Os2Mg2P [P4/mbm] by HSEsol → atomic volume 16 Å3/atom